Computed values

At the r²SCAN ΔSCF level, a Ga atom (with a share of the trapped electrons; neighbours O at 1.89, 1.93 and 1.98 Å; nearest metal Zn at 2.56 Å; 1.68 Å from the defect) at an O vacancy (charge 0; the missing O was bonded to 1 In, 1 Ga and 2 Zn; nearest metals Zn at 1.7 Å, Zn at 1.7 Å, Ga at 1.7 Å, In at 2.4 Å and In at 3.4 Å) in amorphous InGaZnO4 generated with a cooling rate of 270 K/ps (remark: not checked against measurements; a learned potential made the glass; includes a lasting rearrangement of the glass) shows a Ga 2p core-level binding energy shift relative to the Ga average in the defect-free film of -0.55 eV.